* HfO2/SiO2/Si0.5Ge0.5(001) (channel strained to Si), O atom (bonded to 1 Si at 1.66 Å and 1 P at 1.66 Å with an angle of 151°; bonded to the added P; 0.1 Å into the Si0.5Ge0.5 from the Si0.5Ge0.5/SiO2 interface at the channel's upper face) at a Si dangling bond (backed by one Ge, one O and one Si) with P in place of the Si (charge 0; 0.5 Å into the Si0.5Ge0.5 from the Si0.5Ge0.5/SiO2 interface at the channel's upper face) in a stack: r2SCAN ΔSCF on HSE06 geometries (remark: atoms' shifts narrowly missed their lab check; one small model of the interface; the alloy is an ordered stand-in; includes this model's interface dipole) core-level O 1s binding-energy shift (relative to the mean line inside the amorphous SiO2 on the channel's upper face without the defect) -0.90 eV
* the reaction Co(Me-amd)2* → Co(CH3NC(CH2)NCH3)(Me-amd)* + H* on Si-terminated CoSi2(111) precovered with 2.7 N(CH3)2 per nm², 1.49 nm² cell, Me-amd: N,N'-dimethylacetamidinate: harmonic transition-state theory on rev-vdW-DF2 (remark: this method missed its lab check on clean surfaces' barriers; an adsorbed state may be short-lived; may be too fast, as any rise to the separated fragments isn't counted) log10 of the forward rate constant in s⁻¹ (200 °C) 6.8, log10 of the forward rate constant in s⁻¹ (300 °C) 7.9, log10 of the forward rate constant in s⁻¹ (400 °C) 8.6
* bulk ZnCl2 (Pna21), etch reaction ZnCl2(s) + H2O(g) → ZnCl(OH)(g) + HCl(g): rev-vdW-DF2//r2SCAN+rVV10 (remark: only r2SCAN+rVV10 has a lab check's verdict) overall reaction energy per atom removed 2.19 eV
* 2H-MoSe2 (P63/mmc) with Sn on 4.17% of the Mo sites (6.7×10²⁰ cm⁻³), bulk layered crystal, periodic array of neutral dopants, at the undoped r2SCAN+rVV10 lattice, no spin-orbit coupling: r2SCAN on r2SCAN+rVV10 geometries (remark: not checked against measurements) shift on doping of the lowest level into which the conduction band edge splits (majority spin) -0.283 eV, spectral weight of the lowest level into which the conduction band edge splits (majority spin) 13 %, shift on doping of the second-lowest level into which the conduction band edge splits (majority spin) -0.122 eV, spectral weight of the second-lowest level into which the conduction band edge splits (majority spin) 14 %, shift on doping of the third-lowest level into which the conduction band edge splits (majority spin) -0.070 eV, spectral weight of the third-lowest level into which the conduction band edge splits (majority spin) 34 %
* rutile tin dioxide (P42/mnm), tin-site zinc (ZnSn), net magnetization 1 μB (q = -1), 0 μB (q = -2): DFT-HSE06 (remark: such values missed their lab check) relaxation energy (charge -1, from the geometry of charge -2) 0.79 eV, Huang Rhys factor (charge -1, from the geometry of charge -2) 23, effective phonon energy (charge -1, along the -1/-2 configuration coordinate) 26 meV, relaxation energy (charge -2, from the geometry of charge -1) 1.29 eV, Huang Rhys factor (charge -2, from the geometry of charge -1) 37, effective phonon energy (charge -2, along the -1/-2 configuration coordinate) 30 meV
* ZnO(10-10) (wurtzite), fluorinated, 11.9 F per square nanometre, surface Zn atom (bonded to 3 F and O, and to Cl of the adsorbate; 1.3 Å below the adsorbate-free surface's top heavy atom) beside intact adsorbed MoO2Cl2, 0.75 nm⁻² coverage: PBEsol ΔSCF on r2SCAN+rVV10 geometries (remark: its lab check passed, but had no case like this; the surface is metastable, as it has a lower form; partly dissociated, with a bond stretched by over 18%; its calibration, in a metal, may not carry over; at best metastable, as a reacted form is lower; a bond of the surface opens) core-level Zn 2p3/2 binding energy (from the vacuum level of the adsorbate-free surface, calibrated to one measured line) 1027.98 eV
* the aqueous conversion of [Ru(HO2)3(H2O)3]⁺ (distorted octahedral, singlet, ligand bound by 3 O, protonated at O ×3) to [Ru(HO2)3(H2O)2]⁺ (trigonal bipyramidal, singlet, ligand bound by 3 O, protonated at O ×3), balanced by liquid water; ligand, in any protonation state: peroxide: LC-ωPBE-D3(BJ)/SMD//B3LYP-D4 with no outer waters (remark: not checked against measurements; a structure keeps a stray imaginary mode) standard Gibbs energy change at 25 °C -6.9 kJ/mol
* amorphous In-Ga-Zn oxide (In:Ga:Zn = 1:3:2), O atom (neighbours Ga at 1.85 Å (which has 4 O), Zn at 1.93 Å (4 O), In at 2.12 Å (4 O); 2.63 Å from the defect) at an O vacancy (charge +2; the missing O was bonded to 2 Ga; nearest metals Ga at 1.6 Å, Ga at 2.7 Å, Zn at 2.8 Å, Ga at 3.1 Å and In at 3.5 Å), 1 eV broadening, energy scale calibrated to ZnO's measured peak: LAK with a full core hole on r2SCAN geometries (remark: such values missed their lab check; a learned potential made the glass; includes a lasting rearrangement of the glass) onset of the O K-edge absorption (where the cross-section reaches 0.25 Mb) 531.77 eV, centroid of the O K-edge absorption (over 528 to 548 eV) 538.35 eV, peak energy of the O K-edge absorption (1st of 3 peaks) 533.3 eV, peak energy of the O K-edge absorption (2nd of 3 peaks) 536.4 eV, peak energy of the O K-edge absorption (3rd of 3 peaks) 542.1 eV
* α-cristobalite SiO2(101) with a single-silanol surface concentration of 4.9 × 10¹⁴ cm⁻², reaction O-AlCl2* + H2 → O-AlHCl* + HCl (co-reactant's ligand exchange; following O-H* + AlCl3 → O-AlCl2* + HCl; the grafted Al is bonded to one O and one OH of the surface), 1.63 nm² supercell: RPBE//r2SCAN+rVV10 (remark: not checked against measurements) adsorption energy before reaction (negative if bound) 0.00 eV, reaction energy (from the separated reactants to the separated products) 1.35 eV, reaction energy (from the separated reactants to the adsorbed products, before desorption) 1.24 eV, desorption energy of the gaseous product 0.11 eV
* amorphous indium-gallium oxide (2:1 In:Ga), In atom (bonded to 5 O; 3.74 Å from the defect) at an O vacancy holding one H (charge +1; as H on metal; the missing O was bonded to 2 In and 2 Ga; nearest metals Ga at 1.8 Å, In at 2.2 Å, Ga at 2.3 Å, In at 2.4 Å and Ga at 3.4 Å): LAK on r2SCAN geometries (remark: such values missed their lab check, which had only other elements; a learned potential made the glass; the structure isn't a minimum in HSE06) quadrupole coupling C_Q of ¹¹⁵In 139 MHz
* bare Mo(110) surface, band of the in-plane vibration of H bonded to three Mo (the lower in wavenumber of 2 such; one mode per cell) at the reacting site after the step NMe2* → MeN=CH2* + H* (earlier: NMe2 is adsorbed alone), cell area 1.1 nm²: rev-vdW-DF2 (remark: not checked against measurements; the product may have lower forms) infrared intensity (per cell, field normal to the surface) 0.0 km/mol
* amorphous In-Zn oxide (In:Zn = 1:1), Zn atom (bonded to 4 O; 2.84 Å from the defect) at an O vacancy holding one H (charge -1; as H on metal; the missing O was bonded to 1 In and 2 Zn; nearest metals Zn at 1.7 Å, Zn at 1.9 Å, In at 2.1 Å, Zn at 3.3 Å and Zn at 3.5 Å): DFT-r2SCAN (remark: not checked against measurements; a learned potential made the glass; it may ionize in a larger cell; metals trap two of the electrons, and in HSE06 such forms are almost never as stable as charge +1; without the cell's charged background, about 0.2 eV higher per unit of positive charge; with the core hole its sign may differ) initial-state Zn 1s binding-energy shift (relative to its element's mean in the defect-free film) -0.15 eV, initial-state Zn 1s binding-energy shift (relative to the same atom without the defect) 0.19 eV
* titanium on hafnium's site in a stack of monoclinic HfO2(010) sandwiched between Mo(110) electrodes, mixed Mo/O site (1 Mo, 5 O), 2.6 Å from the electrode's outermost plane at interface 1, 9.4×10¹³ cm⁻²: DFT-r2SCAN (remark: one site in one model) number of Bader electrons that the electrode gains from the defect -0.17, length of the Ti atom's shortest bond, to O 1.950 Å, Bader charge of the Ti atom 1.99 e
* monoclinic zirconium dioxide, oxygen-site sulfur (SO), charge -1, spin 1/2, on the O site with 3 Zr at a mean 2.09 Å, about C1 symmetry, nucleus: O with 4 Zr at 2.15 to 2.28 Å, 2.15 Å from the atom with the most spin: DFT-HSE06 principal ¹⁷O hyperfine value (smallest in size) 6.22 MHz, principal ¹⁷O hyperfine value (middle in size) 8.95 MHz, principal ¹⁷O hyperfine value (largest in size) -10.0 MHz, core-polarization part of the isotropic ¹⁷O hyperfine coupling 2.50 MHz
* the gas-phase protolysis TaH3Cp2 + HCl → TaH2Cp2Cl + H2: ωB97X-D3(BJ) Ta-Cl distance (new bond in the first product) 2.49 Å, Ta-Cl Mayer bond order (new bond in the first product) 0.84, Hirshfeld charge on the Ta in the first product 0.35 e, H-H distance (new bond in the second product) 0.76 Å, H-H Mayer bond order (new bond in the second product) 1.00
* gas-phase reaction Sc(NH2)2Br + NH3 → Sc(NH2)3 + HBr: collision-limit rate theory on CCSD(T)//ωB97X-D3(BJ) (remark: the same calculation in ωB97M-V missed its lab check on rates; no saddle was found, and the real rate may be far lower; the pair may be trapped as a complex) log10 of an upper bound on the rate constant in cm³ molecule⁻¹ s⁻¹ (100 °C, high-pressure limit) -27.2, log10 of an upper bound on the rate constant in cm³ molecule⁻¹ s⁻¹ (200 °C, high-pressure limit) -23.4, log10 of an upper bound on the rate constant in cm³ molecule⁻¹ s⁻¹ (300 °C, high-pressure limit) -20.9, log10 of an upper bound on the rate constant in cm³ molecule⁻¹ s⁻¹ (400 °C, high-pressure limit) -19.1
* gaseous Fe(cod), name: (1,5-cyclooctadiene)iron: ωB97M-V//ωB97X-D3(BJ) (remark: not checked against measurements; a ground state's spin is unsure; spin-contaminated; more diffuse functions might bind the anion more) anion vertical detachment energy 0.12 eV
* Si-terminated NbSi2(10-12) slab with one Sc atom substituted for Si in its uppermost atomic plane: rev-vdW-DF2 (remark: this method missed its lab check on pure metals) substitution energy (Sc taken from solid Sc, Si returned to solid Si) 0.45 eV, segregation energy (from the like site 4.1 Å deep, negative if this site is favored) -0.76 eV
* MgZnO2 in space group Pmc2₁ with 3.12% Ga substitution on the Mg sublattice, 6.6×10²⁰ cm⁻³, ordered alloy, neutral dopants in a periodic supercell, undoped r2SCAN lattice parameters, without SOC: DFT-r2SCAN (remark: not checked against measurements) Fermi level above the conduction band edge 0.741 eV
* NiSi2 (Fm-3m), Cu on Ni's site, rich limits set by the pure elements or spontaneous vacancies, ignoring other compounds: PBEsol on r2SCAN geometries (remark: not checked against measurements) solution energy (Ni-rich, Cu from bulk Cu) 1.90 eV, solution energy (Si-rich, Cu from bulk Cu) 0.55 eV
* a shorted capacitor of polar (Pca21) Hf0.5Zr0.5O2 (111) between Pt(111) electrodes, 6 cation planes thick, ordered alloy, fcc Pt strained to fit the film, abrupt single-domain model, polarization counted from cubic fluorite, with 1 O removed for each outermost cation at its top interface, at the top electrode: RPBE on r2SCAN+rVV10 geometries (remark: the same calculation in r2SCAN+rVV10 missed its lab check; an electrode reconstructed; includes any change in the interface's bonding) change in the electron barrier on polarization switching (pointing away from the electrode minus toward it) 0.38 eV
* a shorted capacitor of polar (Pca21) Hf0.5Zr0.5O2 (001) between O-ended RuO2(100) electrodes, 8 cation planes thick, ordered alloy, rutile RuO2 strained to fit the film, abrupt single-domain model, polarization counted from cubic fluorite, with 1 O added for each outermost cation at its top interface, at the bottom electrode: RPBE on r2SCAN+rVV10 geometries (remark: the same calculation in r2SCAN+rVV10 missed its lab check; carriers spilled into the film in r2SCAN+rVV10, so barriers and fields reflect a pinned band edge, not the interface; sensitive to spin; includes any change in the interface's bonding) change in the electron barrier on polarization switching (pointing away from the electrode minus toward it) 1.42 eV
* a Si vacancy near the interface of HfO2 on Si(001), 1.7 Å into the Si from interface 1, the upper (001) face of Si against HfO2, at a site bonded to 4 Si: DFT-HSE06 (remark: one site in one model; one charge is only metastable; the defect moves or rebonds away from this site; includes a wider rearrangement of the stack; the carrier is trapped on other atoms nearby; this method missed its lab check; includes rebonding) relaxation energy after the vertical transition (charge -2 to -1) 0.47 eV, mass-weighted displacement ΔQ between the charge states (-1/-2) 22.2 amu^½ Å
* beta-gallium(III) oxide (C2/m), oxygen-site selenium (SeO), charge +3, spin 1/2, on the O site with 3 Ga at a mean 1.91 Å, about C1 symmetry, nucleus: Ga with 4 O at 1.81 to 1.89 Å, 3.1 Å from the atom with the most spin: r2SCAN on HSE06 geometries (remark: this charge is never the stable one; the sign means little, as η is near 1) quadrupole coupling eQVzz/h of ⁶⁹Ga 14.1 MHz